Mo substituting for one Al atom in the first atomic layer of Al-terminated γ-TiAl(110), hkl relative to the axes of the 4-atom unit cell by r2SCAN+rVV10 on rescaled rev-vdW-DF2 geometries (remark: the same calculation in rev-vdW-DF2 missed its lab check on pure metals; the slab may have a lower magnetic state) => substitution energy (Mo taken from solid Mo, Al returned to solid Al) 1.64 eV, segregation energy (from the like site 5.5 Å deep, negative if this site is favored) 0.79 eV
Al/Rh-terminated (110) face of RhAl with one tantalum atom substituted at a top-layer aluminum site by BEEF-vdW on rescaled rev-vdW-DF2 geometries (remark: the same calculation in rev-vdW-DF2 missed its lab check on pure metals) => substitution energy (Ta taken from solid Ta, Al returned to solid Al) 1.46 eV, segregation energy (from the like site 4.3 Å deep, negative if this site is favored) -0.11 eV
C_Ti defect 4.7 Å beneath the Si-terminated (111) surface of C54-TiSi2, off-site relaxation of C, indices for a cell with a < b < c by BEEF-vdW on rescaled rev-vdW-DF2 geometries (remark: the same calculation in rev-vdW-DF2 missed its lab check on pure metals; the clean surface is partly reconstructed; metastable, as a structure with a displaced host atom lies lower) => substitution energy (C taken from gaseous CH4 minus 2 H2, Ti returned to solid Ti) 6.38 eV
C substituting for one Pd atom at a depth of 3.9 Å in Pd(100), C displaced from the lattice site after relaxation by rev-vdW-DF2 (remark: this method missed its lab check on pure metals) => substitution energy (C taken from gaseous CH4 minus 2 H2, Pd returned to solid Pd) 2.49 eV
N substituting for one Cu atom at a depth of 4.1 Å in Cu(111), N displaced from the lattice site after relaxation by RPBE on rescaled rev-vdW-DF2 geometries (remark: the same calculation in rev-vdW-DF2 missed its lab check on pure metals) => substitution energy (N taken from gaseous NH3 minus 3/2 H2, Cu returned to solid Cu) 3.76 eV
one Ru atom filling a single Nb vacancy 1.2 Å beneath the Si-terminated (10-12) facet of NbSi2 by RPBE on rescaled rev-vdW-DF2 geometries (remark: the same calculation in rev-vdW-DF2 missed its lab check on pure metals) => substitution energy (Ru taken from solid Ru, Nb returned to solid Nb) 0.08 eV, segregation energy (from the like site 4.1 Å deep, negative if this site is favored) -0.59 eV
Si-substituted Al3Ti(110) (Al-terminated, one Al → Si, site depth 5.4 Å) by RPBE on rescaled rev-vdW-DF2 geometries (remark: the same calculation in rev-vdW-DF2 missed its lab check on pure metals) => substitution energy (Si taken from solid Si, Al returned to solid Al) -0.13 eV
Ti in place of one Al atom 4.7 Å below the Al(111) surface by rev-vdW-DF2 (remark: this method missed its lab check on pure metals) => substitution energy (Ti taken from solid Ti, Al returned to solid Al) -1.25 eV